hydrogenated amorphous SiCN with 21 atomic percent hydrogen (simulated as Si46N32C26H28), one HF molecule, site: one cell's bottleneck, ring: 10 Si, 4 C, 6 N, center to nearest atom of undisturbed glass: 2.23 Å, shortest contact: H–H 2.03 Å by rev-vdW-DF2 on r2SCAN+rVV10 geometries (remark: not checked against measurements; the glass is a bond-switching model; for the intact gas, which may also react with the glass) -> bottleneck energy of the easiest permeation path through the glass, relative to the permeant in vacuum -0.25 eV, energy barrier for diffusion along the easiest path through the glass (highest point minus lowest-energy site) 0.64 eV
amorphous SiOCN with 11% H (modelled as Si40O40N18C10H14), one Ar atom, at one cell's bottleneck, in a ring of 7 Si, 2 N and 5 O atoms, centred 1.81 Å from the nearest atom of the undisturbed glass, closest contact Ar to O 2.50 Å by rev-vdW-DF2 on r2SCAN+rVV10 geometries (remark: not checked against measurements; the glass is a bond-switching model) -> bottleneck energy of the easiest permeation path through the glass, relative to the permeant in vacuum 2.74 eV, energy barrier for diffusion along the easiest path through the glass (highest point minus lowest-energy site) 3.01 eV
porous organosilicate glass (SiCOH) with two methyl groups to three Si (modelled as Si27C18O45H54), one Cl2 molecule by r2SCAN on r2SCAN+rVV10 geometries (remark: not checked against measurements; the glass is a bond-switching model; for the intact gas, which may also react with the glass; in some cells what the saddle joins is unconfirmed, or one of the path's saddles is unconfirmed, so the barrier may be too low, or the top is approximate, as no saddle converged, or a lower path may be missing, or the barrier is only a lower bound for its path) -> 5-cell median of the bottleneck energy on the easiest permeation path through the glass, relative to the permeant in vacuum -0.07 eV, activation energy for diffusion, from the most stable site to the top of the easiest path through the glass (median of 5 cells) 0.15 eV
a-Al2O3, one Ar atom, one amorphous cell, at its Al5O5 ring bottleneck, nearest atom 1.87 Å from the center in the gas-free matrix, minimum penetrant–matrix distance Ar–O 2.41 Å by r2SCAN+rVV10 (remark: not checked against measurements; a learned potential made the glass; bonds of the glass change) -> bottleneck energy of the easiest permeation path through the glass, relative to the permeant in vacuum 5.11 eV, energy barrier for diffusion along the easiest path through the glass (highest point minus lowest-energy site) 4.35 eV, zero-point contribution to the permeation barrier 0.04 eV
a-SiO2, one N2 molecule, one amorphous cell, at its Si7O7 ring bottleneck, nearest atom 2.23 Å from the center in the gas-free matrix, minimum penetrant–matrix distance N–O 2.54 Å by r2SCAN+rVV10 (remark: not checked against measurements; a learned potential made the glass) -> bottleneck energy of the easiest permeation path through the glass, relative to the permeant in vacuum 0.79 eV, energy barrier for diffusion along the easiest path through the glass (highest point minus lowest-energy site) 1.05 eV, zero-point contribution to the permeation barrier 0.06 eV
OSG (SiCOH) with one methyl group per three Si atoms (modeled as Si30C10O55H30), one CO molecule, at the bottleneck of one simulation cell, centered 1.78 Å from the nearest atom of the unperturbed glass, shortest guest–host contact O···H 2.46 Å by r2SCAN+rVV10 (remark: not checked against measurements; the glass is a bond-switching model; the gas only turns or shifts at the saddle; the top is approximate, as no saddle converged) -> bottleneck energy of the easiest permeation path through the glass, relative to the permeant in vacuum 0.00 eV, energy barrier for diffusion along the easiest path through the glass (highest point minus lowest-energy site) 0.25 eV, zero-point contribution to the permeation barrier 0.02 eV
a-Si:H (10% H, H12Si108 cell), one H2 molecule, one cell's permeation bottleneck, inside a ring of 15 Si, center 1.4 Å from the nearest original glass atom position, tightest contact 1.62 Å from H to H by PBE0-D3(BJ) on r2SCAN+rVV10 geometries (remark: not checked against measurements; a learned potential made the glass; for the intact gas, which may also react with the glass) -> bottleneck energy of the easiest permeation path through the glass, relative to the permeant in vacuum 0.71 eV, energy barrier for diffusion along the easiest path through the glass (highest point minus lowest-energy site) 0.78 eV
a-Si2N2O, one N2 molecule, bottleneck of one simulation cell, ring of 5 Si + 4 N + 1 O, centred 1.87 Å from the closest atom of the pristine glass, closest contact N···O 2.18 Å by r2SCAN+rVV10 (remark: not checked against measurements; a learned potential made the glass; for the intact gas, which may also react with the glass) -> bottleneck energy of the easiest permeation path through the glass, relative to the permeant in vacuum 4.79 eV, energy barrier for diffusion along the easiest path through the glass (highest point minus lowest-energy site) 4.61 eV, zero-point contribution to the permeation barrier 0.08 eV
a-ZrO2, one Ne atom, one amorphous cell, at its Zr4O4 ring bottleneck, nearest atom 1.53 Å from the center in the gas-free matrix, minimum penetrant–matrix distance Ne–O 2.11 Å by r2SCAN+rVV10 (remark: not checked against measurements; a learned potential made the glass) -> bottleneck energy of the easiest permeation path through the glass, relative to the permeant in vacuum 2.98 eV, energy barrier for diffusion along the easiest path through the glass (highest point minus lowest-energy site) 2.41 eV, zero-point contribution to the permeation barrier 0.05 eV
amorphous hydrogenated silicon carbide (a-SiC:H) containing 42 at.% hydrogen (Si40C44H60 model), one Kr atom, at the bottleneck of one simulation cell, centered 1.01 Å from the nearest atom of the unperturbed glass, shortest guest–host contact Kr···H 2.29 Å by PBE0-D3(BJ) on r2SCAN+rVV10 geometries (remark: not checked against measurements; the glass is a bond-switching model) -> bottleneck energy of the easiest permeation path through the glass, relative to the permeant in vacuum 2.99 eV, energy barrier for diffusion along the easiest path through the glass (highest point minus lowest-energy site) 2.84 eV
a-Si4O5N2, one Cl2 molecule, closest guest–host pair Cl···O at 2.50 Å, in one cell's bottleneck, bounded by a ring of 8 Si, 4 N and 4 O and centred 1.91 Å from the nearest atom of the glass without the guest by r2SCAN+rVV10 (remark: not checked against measurements; a learned potential made the glass; for the intact gas, which may also react with the glass) -> bottleneck energy of the easiest permeation path through the glass, relative to the permeant in vacuum 4.33 eV, energy barrier for diffusion along the easiest path through the glass (highest point minus lowest-energy site) 4.50 eV, zero-point contribution to the permeation barrier 0.06 eV
a-AlN, one Ne atom, one cell's bottleneck, 4 Al/4 N ring, center 1.66 Å from nearest undisplaced glass atom, min. contact Ne–Al 2.02 Å by r2SCAN on r2SCAN+rVV10 geometries (remark: not checked against measurements; a learned potential made the glass; bonds of the glass change) -> bottleneck energy of the easiest permeation path through the glass, relative to the permeant in vacuum 4.25 eV, energy barrier for diffusion along the easiest path through the glass (highest point minus lowest-energy site) 3.48 eV
amorphous Al2SiO5, one triplet O2 molecule, at one cell's bottleneck, in a ring of 3 Al, 3 Si and 6 O atoms, centred 1.58 Å from the nearest atom of the undisturbed glass, closest contact O to O 2.38 Å by r2SCAN+rVV10 (remark: not checked against measurements; a learned potential made the glass; bonds of the glass change; the search can miss sites where the gas takes an electron or reacts) -> bottleneck energy of the easiest permeation path through the glass, relative to the permeant in vacuum 1.78 eV, energy barrier for diffusion along the easiest path through the glass (highest point minus lowest-energy site) 2.09 eV, zero-point contribution to the permeation barrier 0.07 eV
a-GeS2, one Ar atom, at the bottleneck of one simulation cell, centered 2.53 Å from the nearest atom of the unperturbed glass, shortest guest–host contact Ar···S 3.02 Å by rev-vdW-DF2 on r2SCAN+rVV10 geometries (remark: not checked against measurements; a learned potential made the glass; the top is approximate, as no saddle converged) -> bottleneck energy of the easiest permeation path through the glass, relative to the permeant in vacuum 0.59 eV, energy barrier for diffusion along the easiest path through the glass (highest point minus lowest-energy site) 0.85 eV
amorphous SiOₓ with x = 1.5 (modelled as Si44O66), one H2O molecule by rev-vdW-DF2 on r2SCAN+rVV10 geometries (remark: not checked against measurements; the glass is a bond-switching model) -> 5-cell median of the bottleneck energy on the easiest permeation path through the glass, relative to the permeant in vacuum 0.37 eV, activation energy for diffusion, from the most stable site to the top of the easiest path through the glass (median of 5 cells) 0.95 eV
amorphous silicon oxycarbide with 9% C and no H (modelled as Si42C10O64), one CO molecule, at one cell's bottleneck, in a ring of 10 Si, 1 C and 9 O atoms, centred 2.35 Å from the nearest atom of the undisturbed glass, closest contact C to O 2.55 Å by r2SCAN+rVV10 (remark: not checked against measurements; the glass is a bond-switching model; for the intact gas, which may also react with the glass) -> bottleneck energy of the easiest permeation path through the glass, relative to the permeant in vacuum 0.48 eV, energy barrier for diffusion along the easiest path through the glass (highest point minus lowest-energy site) 0.82 eV, zero-point contribution to the permeation barrier 0.05 eV
OSG network (SiCOH) of composition Si32C16O48H32 whose bridging units are 25% CH2, one HF molecule, closest guest–host pair H···O at 1.57 Å, in one cell's bottleneck, bounded by a ring of 9 Si, 1 C and 8 O and centred 2.17 Å from the nearest atom of the glass without the guest by PBE0-D3(BJ) on r2SCAN+rVV10 geometries (remark: not checked against measurements; the glass is a bond-switching model) -> bottleneck energy of the easiest permeation path through the glass, relative to the permeant in vacuum 0.10 eV, energy barrier for diffusion along the easiest path through the glass (highest point minus lowest-energy site) 0.56 eV
borophosphosilicate glass with three B and two P to 14 Si (modelled as Si28B6P4O75), one N2 molecule, at one cell's bottleneck, in a ring of 5 Si, 2 B and 7 O atoms, centred 1.97 Å from the nearest atom of the undisturbed glass, closest contact N to B 2.59 Å by PBE0-D3(BJ) on r2SCAN+rVV10 geometries (remark: not checked against measurements; the glass is a bond-switching model) -> bottleneck energy of the easiest permeation path through the glass, relative to the permeant in vacuum 1.17 eV, energy barrier for diffusion along the easiest path through the glass (highest point minus lowest-energy site) 1.34 eV
amorphous sp²-bonded BN, one He atom, at one cell's bottleneck, in a ring of 9 B and 9 N atoms, centred 2.19 Å from the nearest atom of the undisturbed glass, closest contact He to N 2.30 Å by r2SCAN on r2SCAN+rVV10 geometries (remark: not checked against measurements; the glass is a bond-switching model) -> bottleneck energy of the easiest permeation path through the glass, relative to the permeant in vacuum 0.39 eV, energy barrier for diffusion along the easiest path through the glass (highest point minus lowest-energy site) 0.37 eV
a-TiO2, one Ar atom, at the bottleneck of one simulation cell, centered 1.16 Å from the nearest atom of the unperturbed glass, shortest guest–host contact Ar···Ti 2.50 Å by r2SCAN+rVV10 (remark: not checked against measurements; a learned potential made the glass; bonds of the glass change; the gas only turns or shifts at the saddle; the barrier is only a lower bound for its path; a lower path may be missing) -> bottleneck energy of the easiest permeation path through the glass, relative to the permeant in vacuum 4.33 eV, energy barrier for diffusion along the easiest path through the glass (highest point minus lowest-energy site) 3.48 eV, zero-point contribution to the permeation barrier 0.03 eV
7 at.% F-doped silica glass (SiOF) modeled as Si36F8O68, one NO molecule by PBE0-D3(BJ) on r2SCAN+rVV10 geometries (remark: not checked against measurements; the glass is a bond-switching model; the search can miss sites where the gas takes an electron or reacts; in some cells a lower path may be missing) -> 5-cell median of the bottleneck energy on the easiest permeation path through the glass, relative to the permeant in vacuum 0.48 eV, activation energy for diffusion, from the most stable site to the top of the easiest path through the glass (median of 5 cells) 0.71 eV
Si32P4O74 model of phosphosilicate glass with one phosphorus atom per eight silicon atoms, one Ne atom by r2SCAN on r2SCAN+rVV10 geometries (remark: not checked against measurements; the glass is a bond-switching model; in some cells the top is approximate, as no saddle converged) -> 5-cell median of the bottleneck energy on the easiest permeation path through the glass, relative to the permeant in vacuum 0.38 eV, activation energy for diffusion, from the most stable site to the top of the easiest path through the glass (median of 5 cells) 0.44 eV
Si22C22O33H66 supercell representing low-k OSG (SiCOH) with one terminal methyl per Si, one NH3 molecule, diffusion bottleneck in a single cell, its center 1.79 Å from the closest atom of the guest-free glass, closest contact d(H···H) = 2.21 Å by rev-vdW-DF2 on r2SCAN+rVV10 geometries (remark: not checked against measurements; the glass is a bond-switching model; what the saddle joins is unconfirmed; the barrier is only a lower bound for its path; a lower path may be missing) -> bottleneck energy of the easiest permeation path through the glass, relative to the permeant in vacuum 0.07 eV, energy barrier for diffusion along the easiest path through the glass (highest point minus lowest-energy site) 0.52 eV
amorphous SiO2 with one OH group to six Si (modelled as Si36O75H6), one He atom, at one cell's bottleneck, in a ring of 11 Si and 11 O atoms, centred 1.54 Å from the nearest atom of the undisturbed glass, closest contact He to H 1.78 Å by PBE0-D3(BJ) on r2SCAN+rVV10 geometries (remark: not checked against measurements; the glass is a bond-switching model) -> bottleneck energy of the easiest permeation path through the glass, relative to the permeant in vacuum 0.22 eV, energy barrier for diffusion along the easiest path through the glass (highest point minus lowest-energy site) 0.28 eV